Calculations on the reaction Ni(Cp)* → Ni* + (Cp)* on Al-terminated Ni2Al3(10-11) with r²SCAN+rVV10//rev-vdW-DF2 (remark: the same calculation in rev-vdW-DF2 missed its lab check; a much lower path may exist) yield a barrier height from the adsorbed reactant to the transition state of 1.73 eV.
With r²SCAN+rVV10//rev-vdW-DF2, we obtain for the reaction Ir(CH2CHCHCH2)(Cp)* → Ir(CH2CHCHCH)(Cp)* + H* on Ir(100) (remark: the same calculation in rev-vdW-DF2 missed its lab check) a barrier height from the adsorbed reactant to the transition state of 1.56 eV and an E_a,app (from the gas-phase reactant) of -0.33 eV.
Calculations on splitting of chemisorbed NiCl2 into adsorbed NiCl and a chlorine adatom on Al-terminated NiAl(100) with optB88-vdW//rev-vdW-DF2 (remark: the same calculation in rev-vdW-DF2 missed its lab check; it probably has a faster way to split) yield a barrier height from the adsorbed reactant to the transition state of 0.16 eV and an E_a,app (from the gas-phase reactant) of -5.39 eV.
Calculations on the reaction Cu(hfac)(cod)* → Cu(cod)* + hfac* on Al-terminated θ-CuAl2(001) precovered with 13.7 H per nm² (1.83 nm² cell, cod: 1,5-cyclooctadiene, hfac: hexafluoroacetylacetonate) with r²SCAN+rVV10//rev-vdW-DF2 (remark: the same calculation in rev-vdW-DF2 missed its lab check on clean surfaces' barriers; the surface itself rearranges; the layer rearranges into a higher form than its reference, and a lower one may exist; an adsorbed state may be short-lived; it may split as it lands; the barrier may be too high, as the path starts above the reactants' lowest state; the saddle has no imaginary mode on a rigid slab; may include a further rebuilding of the surface) yield a barrier height from the adsorbed reactant to the transition state of 0.76 eV.